Simulation summary

| crystal | case | method | remark | result |
|---|---|---|---|---|
| a-InGaZnO (In:Ga:Zn = 5:1:3) | O atom (bonded to 1 Ga and 2 Zn; to 1 In, 1 Ga and 1 Zn without the defect; 2.71 Å from the defect) at interstitial H (charge -1; as a hydroxyl; nearest metals Zn at 2.3 Å, Zn at 2.4 Å, In at 2.5 Å, Zn at 2.7 Å and Ga at 2.8 Å) | HSE06 on r²SCAN geometries | such values missed their lab check; a learned potential made the glass; the structure isn't a minimum in HSE06; it may ionize in a larger cell; metals trap two of the electrons, and in HSE06 such forms are almost never as stable as charge +1; includes a lasting rearrangement of the glass | quadrupole coupling C_Q of ¹⁷O 4.00 MHz |
| amorphous Ga-Zn mixed oxide with a molar Ga-to-Zn ratio of 1:1 | O atom (bonded to 2 Ga and 1 Zn; 3.23 Å from the defect) (the higher in coupling of 2 such) at an O vacancy with one H 2.4 Å away (charge -1; as H on metal; the missing O was bonded to 1 Ga and 2 Zn; the metals nearest to the vacant site are Ga at 1.4 Å, Zn at 1.6 Å, Zn at 1.7 Å, Ga at 3.3 Å and Ga at 3.4 Å) | LAK on r²SCAN geometries | such values missed their lab check; a learned potential made the glass; metals trap two of the electrons; the sign means little, as η is near 1 | quadrupole coupling C_Q of ¹⁷O 5.22 MHz |
| amorphous In-Zn oxide (In:Zn = 2:1) | O atom (bonded to 3 In and 1 Zn at 2.03 to 2.34 Å), defect-free, quenched sample 8 | DFT-r2SCAN | such values missed their lab check; a learned potential made the glass | quadrupole coupling C_Q of ¹⁷O 3.02 MHz; field-gradient asymmetry η 0.44 |
| a-InGaZnO4 at a low density of 5.53 g/cm³ | O atom (bonded to 1 In and 2 Ga; 3.09 Å from the defect) (the lower in coupling of 2 such) at an O vacancy with one H 2.7 Å away (charge -1; as H on metal; the missing O was bonded to 1 Ga and 2 Zn; the metals nearest to the vacant site are Ga at 1.4 Å, Zn at 1.8 Å, Ga at 2.9 Å, Zn at 3.4 Å and Ga at 3.7 Å) | DFT-r2SCAN | such values missed their lab check; a learned potential made the glass; metals trap two of the electrons, and in HSE06 such forms are almost never as stable as charge +1 | quadrupole coupling C_Q of ¹⁷O 5.17 MHz; field-gradient asymmetry η 0.50 |
| amorphous In-Zn mixed oxide with a molar In-to-Zn ratio of 1:2 | O atom (bonded to 3 In and 2 Zn; 3.30 Å from the defect) at an O vacancy with one H 2.4 Å away (charge -1; as H on metal; the missing O was bonded to 2 In and 2 Zn; the metals nearest to the vacant site are In at 1.8 Å, Zn at 2.2 Å, In at 2.4 Å, Zn at 2.4 Å and Zn at 3.5 Å) | HSE06 on r²SCAN geometries | such values missed their lab check; a learned potential made the glass; it may ionize in a larger cell; metals trap two of the electrons, and in HSE06 such forms are almost never as stable as charge +1 | quadrupole coupling C_Q of ¹⁷O 1.28 MHz |
| a-InGaZnO (In:Ga:Zn = 2:1:3) | O atom (bonded to 2 In and 1 Ga at 1.83 to 2.15 Å), defect-free quenched configuration #5 | DFT-r2SCAN | such values missed their lab check; a learned potential made the glass | quadrupole coupling C_Q of ¹⁷O 3.29 MHz; field-gradient asymmetry η 0.74 |
| a-InGaZnO (In:Ga:Zn = 1:4:1) | O atom (neighbours Ga at 1.90 Å (which has 4 O), Ga at 1.94 Å (5 O), Ga at 2.06 Å (5 O), Ga at 2.13 Å (5 O); 3.66 Å from the defect) at interstitial H (charge -1; as H on metal; nearest metals Ga at 1.6 Å, Ga at 1.6 Å, Ga at 2.5 Å, Ga at 3.1 Å and Ga at 3.3 Å) | DFT-r2SCAN | such values missed their lab check; a learned potential made the glass; usually not the lowest form at this charge; includes a lasting rearrangement of the glass | quadrupole coupling C_Q of ¹⁷O 3.33 MHz; field-gradient asymmetry η 0.62 |
| amorphous In-Ga mixed oxide with a molar In-to-Ga ratio of 1:5 | O atom (bonded to 2 In and 1 Ga; 2.74 Å from the defect) at interstitial H (charge -1; as a hydroxyl; nearest metals Ga at 2.4 Å, Ga at 2.5 Å, In at 2.6 Å, Ga at 3.0 Å and Ga at 3.1 Å) | LAK on r²SCAN geometries | such values missed their lab check; a learned potential made the glass; metals trap two of the electrons, and in HSE06 such forms are almost never as stable as charge +1 | quadrupole coupling C_Q of ¹⁷O 3.14 MHz |
| amorphous Ga-Zn mixed oxide with a molar Ga-to-Zn ratio of 5:1 | O atom (bonded to 3 Ga; 2.64 Å from the defect) at an O vacancy with one H 2.4 Å away (charge -1; as H on metal; the missing O was bonded to 2 Ga and 1 Zn; the metals nearest to the vacant site are Ga at 1.5 Å, Zn at 1.7 Å, Ga at 2.1 Å, Ga at 2.6 Å and Ga at 2.9 Å) | HSE06 on r²SCAN geometries | such values missed their lab check; a learned potential made the glass; metals trap two of the electrons | quadrupole coupling C_Q of ¹⁷O 4.16 MHz |
| amorphous Ga2O3 | O atom (neighbours Ga at 1.83 Å (which has 4 O), Ga at 1.85 Å (4 O), Ga at 1.86 Å (5 O); 2.79 Å from the defect) at an O vacancy (charge +2; the missing O was bonded to 2 Ga; nearest metals Ga at 2.5 Å, Ga at 2.9 Å, Ga at 3.2 Å, Ga at 3.4 Å and Ga at 3.6 Å) | LAK on r²SCAN geometries | such values missed their lab check; a learned potential made the glass; includes a lasting rearrangement of the glass | quadrupole coupling C_Q of ¹⁷O 6.13 MHz; field-gradient asymmetry η 0.35 |
| amorphous In-Ga-Zn oxide (In:Ga:Zn = 2:1:2) | O atom (bonded to 1 In and 3 Zn; 3.33 Å from the defect) at an O vacancy (charge +2; the missing O was bonded to 2 In and 1 Ga; nearest metals Ga at 2.0 Å, In at 2.4 Å, In at 2.4 Å, Zn at 3.1 Å and Ga at 3.3 Å) | LAK on r²SCAN geometries | such values missed their lab check; a learned potential made the glass | quadrupole coupling C_Q of ¹⁷O -2.19 MHz |
| amorphous In-Ga mixed oxide with a molar In-to-Ga ratio of 1:2 | O atom (bonded to 2 In and 2 Ga at 2.06 to 2.23 Å), defect-free quenched configuration #5 | DFT-r2SCAN | such values missed their lab check; a learned potential made the glass | quadrupole coupling C_Q of ¹⁷O 2.44 MHz; field-gradient asymmetry η 0.42 |
| amorphous In-Ga-Zn oxide (In:Ga:Zn = 3:1:2) | O atom (bonded to 3 In and 1 Ga; 3.32 Å from the defect) at interstitial H (charge +1; as a hydroxyl; nearest metals Zn at 2.5 Å, In at 2.5 Å, In at 2.8 Å, In at 2.9 Å and Ga at 2.9 Å) | DFT-r2SCAN | such values missed their lab check; a learned potential made the glass | quadrupole coupling C_Q of ¹⁷O 3.30 MHz; field-gradient asymmetry η 0.73 |
| a-InGaZnO (In:Ga:Zn = 2:3:1) | O atom (bonded to 3 Ga; to 1 In and 2 Ga without the defect; 2.64 Å from the defect) at an O vacancy holding two H (charge 0; as two H on metals; the missing O was bonded to 2 In and 1 Ga; nearest metals Ga at 1.8 Å, In at 2.1 Å, In at 2.5 Å, Ga at 3.0 Å and Zn at 3.0 Å) | DFT-r2SCAN | such values missed their lab check; a learned potential made the glass; the sign means little, as η is near 1 | quadrupole coupling C_Q of ¹⁷O 4.47 MHz; field-gradient asymmetry η 0.91 |
| amorphous In-Ga oxide (In:Ga = 3:1) | O atom (bonded to 3 In and 1 Ga; 2.43 Å from the defect) at an O vacancy (charge 0; the missing O was bonded to 2 In and 2 Ga; nearest metals Ga at 1.5 Å, Ga at 1.7 Å, In at 2.5 Å, In at 2.7 Å and In at 3.6 Å) | DFT-r2SCAN | such values missed their lab check; a learned potential made the glass | quadrupole coupling C_Q of ¹⁷O -2.98 MHz; field-gradient asymmetry η 0.50 |
| amorphous In-Zn mixed oxide with a molar In-to-Zn ratio of 1:5 | O atom (bonded to 2 In and 2 Zn; 3.31 Å from the defect) at interstitial H (charge -1; as a hydroxyl; nearest metals Zn at 2.4 Å, Zn at 2.5 Å, Zn at 2.7 Å, Zn at 2.8 Å and In at 2.8 Å) | DFT-r2SCAN | such values missed their lab check; a learned potential made the glass; it may ionize in a larger cell; metals trap two of the electrons, and in HSE06 such forms are almost never as stable as charge +1; includes a lasting rearrangement of the glass | quadrupole coupling C_Q of ¹⁷O 1.75 MHz; field-gradient asymmetry η 0.84 |
| amorphous In-Ga-Zn oxide (In:Ga:Zn = 10:1:1) | O atom (bonded to 3 In at 2.02 to 2.11 Å), defect-free, quenched sample 5 | HSE06 on r²SCAN geometries | such values missed their lab check; a learned potential made the glass | quadrupole coupling C_Q of ¹⁷O 5.31 MHz |
| amorphous Ga-Zn mixed oxide with a molar Ga-to-Zn ratio of 2:1 | O atom (bonded to 2 Ga and 1 Zn at 1.83 to 1.94 Å) (the lower in coupling of 2 such), defect-free quenched configuration #3 | DFT-r2SCAN | such values missed their lab check; a learned potential made the glass | quadrupole coupling C_Q of ¹⁷O 5.29 MHz; field-gradient asymmetry η 0.74 |
| a-InGaZnO (In:Ga:Zn = 1:3:2) | O atom (bonded to 1 Ga and 2 Zn; 2.83 Å from the defect) at an O vacancy holding one H (charge +1; as H on metal; the missing O was bonded to 3 Ga; nearest metals Ga at 1.8 Å, Ga at 1.8 Å, Ga at 3.3 Å, Ga at 3.4 Å and Ga at 3.4 Å) | HSE06 on r²SCAN geometries | such values missed their lab check; a learned potential made the glass | quadrupole coupling C_Q of ¹⁷O 3.38 MHz |
| amorphous In-Zn mixed oxide with a molar In-to-Zn ratio of 5:1 | O atom (bonded to 3 In and 1 Zn; 3.78 Å from the defect) at an O vacancy (charge 0; the missing O was bonded to 2 In and 1 Zn; nearest metals In at 1.2 Å, In at 2.1 Å, Zn at 2.2 Å, Zn at 3.1 Å and In at 3.4 Å) | HSE06 on r²SCAN geometries | such values missed their lab check; a learned potential made the glass; the sign means little, as η is near 1 | quadrupole coupling C_Q of ¹⁷O -3.27 MHz |
| amorphous In-Ga mixed oxide with a molar In-to-Ga ratio of 1:1 | O atom (bonded to 3 Ga at 1.85 to 1.95 Å), defect-free quenched configuration #7 | DFT-r2SCAN | such values missed their lab check; a learned potential made the glass | quadrupole coupling C_Q of ¹⁷O 7.17 MHz; field-gradient asymmetry η 0.19 |
| amorphous In-Ga-Zn oxide (In:Ga:Zn = 1:3:6) | O atom (bonded to 1 In, 1 Ga and 2 Zn; 2.61 Å from the defect) at interstitial H (charge -1; as H on metal; nearest metals Zn at 1.6 Å, Zn at 1.8 Å, Zn at 2.6 Å, Ga at 2.9 Å and Ga at 3.4 Å) | DFT-r2SCAN | such values missed their lab check; a learned potential made the glass; usually not the lowest form at this charge; includes a lasting rearrangement of the glass | quadrupole coupling C_Q of ¹⁷O 2.46 MHz; field-gradient asymmetry η 0.20 |
| amorphous In-Zn mixed oxide with a molar In-to-Zn ratio of 1:3 | O atom (bonded to 4 Zn at 1.97 to 2.00 Å), defect-free quenched configuration #7 | DFT-r2SCAN | such values missed their lab check; a learned potential made the glass | quadrupole coupling C_Q of ¹⁷O -2.09 MHz; field-gradient asymmetry η 0.79 |
| amorphous Ga-Zn mixed oxide with a molar Ga-to-Zn ratio of 1:5 | O atom (bonded to 4 Zn; 3.08 Å from the defect) at an O vacancy (charge 0; the missing O was bonded to 4 Zn; nearest metals Zn at 1.5 Å, Zn at 1.7 Å, Zn at 2.4 Å, Zn at 2.9 Å and Zn at 3.0 Å) | LAK on r²SCAN geometries | such values missed their lab check; a learned potential made the glass; includes a lasting rearrangement of the glass | quadrupole coupling C_Q of ¹⁷O -2.03 MHz |
| amorphous Ga-Zn oxide (Ga:Zn = 1:2) | O atom (bonded to 1 Ga and 2 Zn; 3.34 Å from the defect) at an O vacancy with one H 4.0 Å away (charge -1; as H on metal; the missing O was bonded to 1 Ga and 2 Zn; the metals nearest to the vacant site are Zn at 1.4 Å, Zn at 1.7 Å, Ga at 2.1 Å, Ga at 3.1 Å and Zn at 3.2 Å) | HSE06 on r²SCAN geometries | such values missed their lab check; a learned potential made the glass; metals trap two of the electrons, and in HSE06 such forms are almost never as stable as charge +1 | quadrupole coupling C_Q of ¹⁷O 4.91 MHz |
| amorphous In-Zn oxide (In:Zn = 1:1) | O atom (bonded to 2 In and 1 Zn; 3.59 Å from the defect) at an O vacancy (charge 0; the missing O was bonded to 1 In and 2 Zn; nearest metals Zn at 1.7 Å, In at 1.8 Å, Zn at 2.3 Å, Zn at 3.4 Å and Zn at 3.5 Å) | DFT-r2SCAN | such values missed their lab check; a learned potential made the glass; the structure isn't a minimum in HSE06 | quadrupole coupling C_Q of ¹⁷O 3.72 MHz; field-gradient asymmetry η 0.43 |
| a-InGaZnO (In:Ga:Zn = 4:1:1) | O atom (bonded to 2 In and 1 Ga; 3.33 Å from the defect) at interstitial H (charge -1; as H on metal; nearest metals Zn at 1.6 Å, In at 1.9 Å, Ga at 2.8 Å, In at 2.9 Å and Ga at 3.0 Å) | DFT-r2SCAN | such values missed their lab check; a learned potential made the glass; usually not the lowest form at this charge; includes a lasting rearrangement of the glass | quadrupole coupling C_Q of ¹⁷O 2.31 MHz; field-gradient asymmetry η 0.74 |
| amorphous In-Ga mixed oxide with a molar In-to-Ga ratio of 2:1 | O atom (bonded to 3 In and 1 Ga; 3.19 Å from the defect) at an O vacancy (charge +2; the missing O was bonded to 2 In and 1 Ga; nearest metals In at 2.0 Å, In at 2.1 Å, Ga at 2.4 Å, In at 2.9 Å and Ga at 3.4 Å) | LAK on r²SCAN geometries | such values missed their lab check; a learned potential made the glass; includes a lasting rearrangement of the glass | quadrupole coupling C_Q of ¹⁷O -3.18 MHz |